First-principles data

formula & space group & case & theory & remark & reciprocal of the direction-averaged inverse hole effective mass [m_0] \\
\hline
Mg3CdZn2O6 & Cm & +3% uniaxial strain along [010] & PBEsol & doubtful: the differences between the cells may be largely numerical noise or rounding & 0.938 \\
scandium indium nitride Sc3InN4 & C2/m & - & PBE & - & 0.598 \\
CsGeFI2 & Pm & - & PBEsol & - & 0.224 \\
ZnSnO3 & R3c & -3.6% biaxial strain in the (0001) plane, other dimensions held & PW91 & - & 1.765 \\